Computed values

At the DFT-LDA level, a sheet of Mo2SeS3 in Pm (3 layers) (remark: doubtful) shows an electron affinity of 5.11 eV.

At the MS-PBEl level, tetragonal Au2AgIn2Sn in P-4m2 shows a density of states within about 0.4 eV of the Fermi level of 0.352 states/eV per atom.

According to AM05, substitutional Mn on the Ni site (site 3 of 4) in monoclinic Ni4In3Bi3 in Pm (x_Mn = 12.5%) has a density of states within about 0.4 eV of the Fermi level of 0.630 states/eV per atom, a spin polarisation near the Fermi level of -8.11 %, a net spin moment of the cell of 3.413 μB and a largest spin moment on one atom of 3.511 μB.

According to r2SCAN meta-GGA, chalcopyrite CdSiAs2 in I-42d has a mean electron mass of 0.08 electron masses.

At the HISS level, a monoclinic Sn2Zr3Se8(110) slab in C2/m (film 20.0 angstroms in thickness) shows a calculated band gap of 1.55 eV.

According to PET-OMAD-S (machine-learned potential), tetragonal SrRhSn in P4/nmm has a shear modulus (Hill average) of 24.34 GPa, a Young's modulus (Hill average) of 62.34 GPa, an elastic constant C11 of 90.66 GPa, an elastic constant C12 of 25.97 GPa, an elastic constant C13 of 33.45 GPa and an elastic constant C33 of 63.20 GPa.

At the DFT (PBEsol) level, a tetragonal molybdenum phosphide(110) slab in I41md (film 4.5 angstroms in thickness) shows a density of states within about 0.2 eV of the Fermi level of 0.940 states/eV per atom.

At the DFT (PBEsol) level, a triclinic LiCl2(100) slab in P-1 (film 7.0 angstroms in thickness) shows an ionization potential of 7.29 eV.